| Formula | System | Theory | Remark | Result |
|---|---|---|---|---|
| Rh(111) (clean surface) | MoO2Cl2 adsorbed on a full inhibitor layer of butanethiol (bound by BuSH → C4H9S* + ½ H2; 7.0 per nm²), less one molecule per cell,, surface cell area 0.99 nm², p = 10 Pa | transition-state theory on optB88-vdW//r2SCAN+rVV10 | not checked against measurements; its electronic state is in doubt; r2SCAN+rVV10's magnetism here may be an artefact; the reference layer relaxed to a lower form; with estimated vibrations | log10(equilibrium coverage) of the molecularly adsorbed species at 400 °C, as a fraction of sites and with reactions neglected -7.3 |
| W(110) (clean surface) | reaction Hf(NMe2)4 → C8H23HfN4* + H* (by C-H scission; Hf(NMe2)4 = tetrakis(dimethylamido)hafnium) at a full inhibitor layer of (3-aminopropyl)triethoxysilane (bound by APTES → SiC7H18NO2* + C2H5O*; 1.3 per nm²), less one molecule per cell,, 1.48 nm² supercell | rev-vdW-DF2//r2SCAN+rVV10 | not checked against measurements | adsorbed-product state energy with respect to the isolated reactants -2.65 eV |
| amorphous HfO₂ surface with an OH density of 6.7 nm⁻² | reaction Hf(NMe2)4 → HfC8H24N4(H)* (in which the surface's O-H bond parts, with what it took from the surface in brackets; Hf(NMe2)4 = tetrakis(dimethylamido)hafnium) at a full inhibitor layer of benzotriazole (bound by benzotriazole + OH* → C6H4N3* + H2O; 4.2 per nm²), 1.19 nm² supercell | optB88-vdW//r2SCAN+rVV10 | not checked against measurements; a product has no bond to the surface, and might desorb; includes a rearrangement of the surface; one patch of a glass that a learned potential made; other bonds change too; the inhibitors move aside, over an unknown barrier | adsorbed-product state energy with respect to the isolated reactants -1.06 eV |
| amorphous Si₃N₄ with 4.3 NH₂ and 4.3 NH per 100 Å² of surface | reaction N-H* + Cu(dmap)2 → N-Cu(dmap)* + Hdmap (Cu(dmap)2 = bis(1-dimethylamino-2-propoxo)copper), 2.33 nm² supercell | r2SCAN+rVV10 | one patch of a glass that a learned potential made; the slab has a lower form | Bader charge of the reacting H atom at the transition state 0.58 e; Bader charge of the reacting Cu atom at the transition state 1.07 e; Bader charge of the reacting O atom at the transition state -1.18 e |